Relaxed structures from a DFT study of B on Si's site next to C on N's site in Si2N2O (Cmc21)

They can include metastable forms, forms that only their symmetry keeps from distorting, and reference structures, such as a clean host or a free molecule. Many lattices were held, and may come from another functional. Learned potentials proposed many of the starting structures, and made any amorphous part.

A supercell with the defect (1 B, 1 C, 63 N, 32 O and 63 Si atoms, charge -1, net moment 1 μB), relaxed in HSE06:
160
Lattice="4.4423 8.2515 -9.7118 -4.4423 -8.2515 -9.7118 -13.327 -2.7505 0" pbc="T T T"
N -1.946 -0.677 -18.669
Si -11.746 -3.578 -16.989
Si -10.456 -0.82 -16.998
Si -7.304 -0.797 -17.001
Si -1.573 -0.826 -16.997
O -13.324 -3.892 -16.758
O -8.881 -1.124 -16.762
N -11.37 -2.068 -16.24
N -6.401 -2.059 -16.238
N -2.489 -2.073 -16.24
N -6.928 0.702 -16.245
N -1.954 0.678 -16.242
Si -7.311 -4.672 -14.569
Si -11.749 -1.924 -14.566
Si -6.026 -1.916 -14.566
Si -2.874 -1.925 -14.57
Si -10.461 0.835 -14.572
Si -7.307 0.842 -14.579
Si -1.575 0.824 -14.571
Si -10.466 -4.684 -14.548
O -8.885 -4.369 -14.326
O -4.448 -1.606 -14.333
O 0 1.143 -14.341
O -8.886 1.155 -14.341
N -10.82 -6.199 -13.808
N -11.377 -3.425 -13.807
N -6.406 -3.422 -13.808
N -2.507 -3.436 -13.813
N -10.839 -0.668 -13.816
N -6.939 -0.668 -13.812
N -1.957 -0.681 -13.812
N -6.391 2.073 -13.799
N -2.487 2.067 -13.804
Si -10.408 -6.359 -12.119
Si -7.298 -6.341 -12.149
Si -11.747 -3.568 -12.114
Si -6.056 -3.587 -12.128
Si -2.897 -3.582 -12.142
Si -10.475 -0.813 -12.14
Si -7.322 -0.819 -12.142
Si -1.577 -0.833 -12.139
Si -6.012 1.923 -12.133
Si -2.86 1.92 -12.132
Si -1.574 4.68 -12.136
Si 1.576 4.687 -12.139
O -8.841 -6.782 -11.972
O -13.335 -3.903 -11.91
O -4.474 -3.906 -11.9
O -8.896 -1.126 -11.907
O -4.436 1.604 -11.892
O 0.002 4.371 -11.898
N -15.296 -7.572 -11.388
N -11.376 -7.58 -11.381
N -7.005 -4.82 -11.384
N -6.416 -2.072 -11.384
N -2.52 -2.069 -11.389
N -11.407 -2.033 -11.397
N -10.828 0.7 -11.387
N -6.934 0.682 -11.376
N -1.939 0.678 -11.379
N -6.383 3.432 -11.376
N -2.486 3.431 -11.38
N 1.95 6.195 -11.385
C -10.777 -4.821 -11.242
Si -16.197 -10.172 -9.704
Si -14.893 -7.42 -9.719
Si -11.723 -7.35 -9.705
Si -6.017 -7.409 -9.705
B -10.464 -4.695 -9.652
Si -7.465 -4.682 -9.707
Si -11.704 -2.009 -9.701
Si -6.056 -1.946 -9.709
Si -2.891 -1.928 -9.714
Si -10.466 0.814 -9.711
Si -7.317 0.828 -9.706
Si -1.543 0.816 -9.708
Si -6.011 3.575 -9.704
Si -2.855 3.58 -9.708
Si 1.575 6.331 -9.712
Si -1.581 6.355 -9.709
O -13.325 -7.105 -9.496
O -4.473 -1.651 -9.467
O -8.891 1.148 -9.471
O -4.434 3.878 -9.464
O 0.001 6.646 -9.478
O -4.441 -7.105 -9.444
O -9.015 -4.424 -9.434
O 0.033 1.076 -9.449
N -15.273 -8.927 -8.958
N -11.361 -8.891 -8.954
N -6.96 -6.182 -8.961
N -10.846 -6.091 -8.967
N -11.301 -3.506 -8.977
N -6.482 -3.441 -8.961
N -2.493 -3.431 -8.962
N -10.83 -0.696 -8.962
N -6.944 -0.678 -8.952
N -1.976 -0.682 -8.956
N -2.456 2.076 -8.955
N -6.926 4.823 -8.95
N -1.958 4.841 -8.954
N 1.947 4.82 -8.958
N -6.396 2.071 -8.948
Si -10.458 -6.291 -7.325
Si -7.329 -6.333 -7.29
Si -11.72 -3.604 -7.335
Si -6.048 -3.586 -7.303
Si -2.881 -3.575 -7.294
Si -10.465 -0.839 -7.292
Si -7.317 -0.828 -7.28
Si -1.558 -0.835 -7.293
Si -6.011 1.922 -7.277
Si -2.854 1.923 -7.289
Si -1.582 4.689 -7.283
Si 1.571 4.672 -7.287
O -13.313 -3.899 -7.069
O -4.462 -3.885 -7.087
O -4.432 1.607 -7.062
O -8.892 -6.653 -7.032
O -8.888 -1.132 -7.031
O -0.007 4.369 -7.047
N -15.293 -7.568 -6.53
N -10.829 -4.819 -6.506
N -6.937 -4.832 -6.521
N -11.375 -2.085 -6.54
N -6.404 -2.079 -6.529
N -2.493 -2.071 -6.531
N -10.845 0.673 -6.531
N -6.927 0.675 -6.523
N -1.941 0.676 -6.532
N -6.391 3.427 -6.518
N -2.492 3.435 -6.53
Si -10.452 -4.676 -4.853
Si -7.308 -4.68 -4.852
Si -11.743 -1.937 -4.872
Si -6.023 -1.926 -4.858
Si -2.871 -1.916 -4.861
Si -10.463 0.823 -4.86
Si -1.562 0.827 -4.863
Si -7.308 0.826 -4.849
O -8.877 -4.362 -4.596
O -4.447 -1.602 -4.628
O -8.888 1.146 -4.627
O 0.011 1.13 -4.622
N -11.362 -3.429 -4.091
N -6.386 -3.434 -4.098
N -2.495 -3.421 -4.101
N -10.838 -0.684 -4.105
N -6.948 -0.689 -4.098
N -1.95 -0.675 -4.099
N -2.46 2.081 -4.105
Si -11.747 -3.579 -2.426
Si -10.471 -0.827 -2.431
Si -7.323 -0.824 -2.42
Si -1.562 -0.822 -2.428
O -13.319 -3.917 -2.198
O -8.899 -1.148 -2.19
N -11.389 -2.07 -1.666
N -6.402 -2.07 -1.667
N -1.902 0.693 -1.674
